{"formula": "α-quartz SiO2", "sg": "P3_221", "case": "C-Ge pair (CO–GeSi), C1-symmetric defect with net charge 0", "xc": "HSE06 at r²SCAN's lattice", "d(C–Si) at the defect [Å]": 1.795}